DFT results

At the DFT-HSE06 level, the CdInSbSe (112̄0) surface (R3m, No. 160) (13.4 Å thin film) shows an average nearest-neighbor distance ⟨dNN⟩ of 2.684 Å, a film thickness measured between the outermost atomic centers of 12.24 Å and a shortest interatomic distance d_min of 2.594 Å. According to DFT-HSE06, the N₃Sc₂Y (100) surface (Cmcm, No. 63) (5.7 Å thin film) has an average nearest-neighbor distance ⟨dNN⟩ of 2.053 Å, a film thickness measured between the outermost atomic centers of 3.857 Å and a shortest interatomic distance d_min of 1.982 Å. According to DFT-HSE06, the (100) surface of BaBF5 (Pmn21) (9.9 Å film) has an average nearest-neighbor distance ⟨dNN⟩ of 1.717 Å, a film thickness measured between the outermost atomic centers of 9.262 Å and a shortest interatomic distance d_min of 1.365 Å. At the DFT-r2SCAN level, the (100) surface of La3IrPt (C2/m) (14.2 Å film) shows an average nearest-neighbor distance ⟨dNN⟩ of 2.844 Å, a film thickness measured between the outermost atomic centers of 13.28 Å and a shortest interatomic distance d_min of 2.792 Å. According to DFT-PBEsol, the CoIr₃Si₂ (110) surface (Pmc2₁, No. 26) (3.5 Å thin film) has an average nearest-neighbor distance ⟨dNN⟩ of 2.338 Å, a film thickness measured between the outermost atomic centers of 2.356 Å and a shortest interatomic distance d_min of 2.292 Å. At the DFT-PBEsol level, the AgCdNaSe₂ (112̄0) surface (P3m1, No. 156) (8.7 Å thin film) shows an average nearest-neighbor distance ⟨dNN⟩ of 2.631 Å, a film thickness measured between the outermost atomic centers of 7.736 Å and a shortest interatomic distance d_min of 2.492 Å. At the DFT-PBEsol level, a (101) film of Ga₂Sc₂Zr (about 12 Å thick, orientation given in the ordered crystal's axes, with indium in place of the outermost gallium) shows an average nearest-neighbor distance ⟨dNN⟩ of 2.758 Å, a thickness between the outermost atoms of 11.68 Å and a minimum distance d_min from a substitution site to any atom in the rest of the slab of 2.700 Å. According to DFT-r2SCAN, the In₃Ir₂Mg₃Rh (101̄0) surface (P6̄2m, No. 189) (13.2 Å thin film) has an average nearest-neighbor distance ⟨dNN⟩ of 2.699 Å, a film thickness measured between the outermost atomic centers of 11.59 Å and a shortest interatomic distance d_min of 2.625 Å. At the DFT-r2SCAN level, the (110) surface of MnAgAl2 (P4/mmm) (7.9 Å film) shows an average nearest-neighbor distance ⟨dNN⟩ of 2.693 Å, a film thickness measured between the outermost atomic centers of 6.192 Å and a shortest interatomic distance d_min of 2.639 Å. According to DFT-HSE06, the (100) surface of In3Al2PAs4 (Imm2) (4.1 Å film) has an average nearest-neighbor distance ⟨dNN⟩ of 2.454 Å, a film thickness measured between the outermost atomic centers of 2.921 Å and a shortest interatomic distance d_min of 2.284 Å. According to DFT-PBEsol, a (010) film of Hf₃InTi₂ (~13 Å thick ({110} of the parent tetragonal lattice), outermost Ti replaced by Al) has an average nearest-neighbor distance ⟨dNN⟩ of 2.967 Å, a thickness between the outermost atoms of 11.08 Å and a minimum distance d_min from a substitution site to any atom in the rest of the slab of 2.977 Å. According to DFT-PBEsol, a (110) film of Fe2Ge (about 11 Å thick, with Ru for the outermost Fe) has an average nearest-neighbor distance ⟨dNN⟩ of 2.474 Å, a thickness between the outermost atoms of 9.483 Å and a minimum distance d_min from a substitution site to any atom in the rest of the slab of 2.463 Å. According to DFT-r2SCAN, the (101) surface of W4Ir5Zn (P4/mmm) (11.0 Å film) has an average nearest-neighbor distance ⟨dNN⟩ of 2.640 Å, a film thickness measured between the outermost atomic centers of 10.28 Å and a shortest interatomic distance d_min of 2.574 Å. At the DFT-r2SCAN level, the Ge₆Nb₂Ta (001) surface (C222, No. 21) (20.2 Å thin film) shows an average nearest-neighbor distance ⟨dNN⟩ of 2.629 Å, a film thickness measured between the outermost atomic centers of 18.40 Å and a shortest interatomic distance d_min of 2.559 Å. According to DFT-r2SCAN, the (0001) surface of Ba3Sr3Ca (P63/m) (10.3 Å film) has an average nearest-neighbor distance ⟨dNN⟩ of 4.187 Å, a film thickness measured between the outermost atomic centers of 7.177 Å and a shortest interatomic distance d_min of 4.068 Å. At the DFT-HSE06 level, the Cd₂SeTe (010) surface (Cm, No. 8) (6.7 Å thin film) shows an average nearest-neighbor distance ⟨dNN⟩ of 2.662 Å, a film thickness measured between the outermost atomic centers of 4.989 Å and a shortest interatomic distance d_min of 2.578 Å. At the DFT-r2SCAN level, the Mg₃Ni₄Ti (110) surface (P4/mmm, No. 123) (10.5 Å thin film) shows an average nearest-neighbor distance ⟨dNN⟩ of 2.516 Å, a film thickness measured between the outermost atomic centers of 8.732 Å and a shortest interatomic distance d_min of 2.344 Å. At the DFT-r2SCAN level, the BCCoZr (100) surface (P4/nmm, No. 129) (6.7 Å thin film) shows an average nearest-neighbor distance ⟨dNN⟩ of 1.824 Å, a film thickness measured between the outermost atomic centers of 5.152 Å and a shortest interatomic distance d_min of 1.504 Å. According to DFT-r2SCAN, the Hf₃NZr₆ (010) surface (Cmc2₁, No. 36) (8.4 Å thin film) has an average nearest-neighbor distance ⟨dNN⟩ of 2.480 Å, a film thickness measured between the outermost atomic centers of 6.406 Å and a shortest interatomic distance d_min of 2.147 Å. At the DFT-r2SCAN level, the C₃HfNbW (112̄0) surface (P3m1, No. 156) (6.3 Å thin film) shows an average nearest-neighbor distance ⟨dNN⟩ of 2.087 Å, a film thickness measured between the outermost atomic centers of 4.739 Å and a shortest interatomic distance d_min of 2.002 Å. At the DFT-r2SCAN level, the CGeSi (110) surface (I4₁md, No. 109) (7.1 Å thin film) shows an average nearest-neighbor distance ⟨dNN⟩ of 1.902 Å, a film thickness measured between the outermost atomic centers of 6.275 Å and a shortest interatomic distance d_min of 1.801 Å. According to DFT-r2SCAN, the (0001) surface of Fe3Ni (R-3m) (4.8 Å film) has an average nearest-neighbor distance ⟨dNN⟩ of 2.355 Å, a film thickness measured between the outermost atomic centers of 3.810 Å and a shortest interatomic distance d_min of 2.314 Å. According to DFT-HSE06, the (001) surface of TlMnCl3 (Pnma) (21.7 Å film) has an average nearest-neighbor distance ⟨dNN⟩ of 2.634 Å, a film thickness measured between the outermost atomic centers of 20.84 Å and a shortest interatomic distance d_min of 2.430 Å. According to DFT-HSE06, the α-copper(I) tetrabromoaluminate (101) surface (10.0 Å thin film) has an average nearest-neighbor distance ⟨dNN⟩ of 2.327 Å, a film thickness measured between the outermost atomic centers of 8.915 Å and a shortest interatomic distance d_min of 2.252 Å. According to DFT-r2SCAN, the AlAu₄ (101) surface (I4/m, No. 87) (11.6 Å thin film) has an average nearest-neighbor distance ⟨dNN⟩ of 2.553 Å, a film thickness measured between the outermost atomic centers of 10.16 Å and a shortest interatomic distance d_min of 2.478 Å. According to DFT-HSE06, the (010) surface of Al5P4Sb (Cm) (7.9 Å film) has an average nearest-neighbor distance ⟨dNN⟩ of 2.362 Å, a film thickness measured between the outermost atomic centers of 6.990 Å and a shortest interatomic distance d_min of 2.311 Å. At the DFT-r2SCAN level, the CoPTe (010) surface (P2₁/c, No. 14) (11.5 Å thin film) shows an average nearest-neighbor distance ⟨dNN⟩ of 2.283 Å, a film thickness measured between the outermost atomic centers of 10.52 Å and a shortest interatomic distance d_min of 2.096 Å. According to DFT-r2SCAN, the Mo₅V₄ (110) surface (I4/mmm, No. 139) (6.5 Å thin film) has an average nearest-neighbor distance ⟨dNN⟩ of 2.601 Å, a film thickness measured between the outermost atomic centers of 4.242 Å and a shortest interatomic distance d_min of 2.565 Å. According to DFT-HSE06, the (100) surface of RaCd2P2 (I4/mmm) (8.5 Å film) has an average nearest-neighbor distance ⟨dNN⟩ of 2.717 Å, a film thickness measured between the outermost atomic centers of 6.780 Å and a shortest interatomic distance d_min of 2.512 Å. At the DFT-PBEsol level, a (110) film of BiGaGe₂ (≈8 Å thick, Bi → Sn substitution at the outermost Bi sites) shows an average nearest-neighbor distance ⟨dNN⟩ of 2.528 Å, a thickness between the outermost atoms of 7.347 Å and a minimum distance d_min from a substitution site to any atom in the rest of the slab of 2.609 Å. According to DFT-r2SCAN, the (110) surface of Ra2LaOsO6 (Fm-3m) (9.1 Å film) (remark: not the ground state) has an average nearest-neighbor distance ⟨dNN⟩ of 2.168 Å, a film thickness measured between the outermost atomic centers of 8.539 Å and a shortest interatomic distance d_min of 1.858 Å. According to DFT-HSE06, the (11-20) surface of Ba4CaTe5 (R-3m) (9.6 Å film) has an average nearest-neighbor distance ⟨dNN⟩ of 3.296 Å, a film thickness measured between the outermost atomic centers of 7.530 Å and a shortest interatomic distance d_min of 3.050 Å.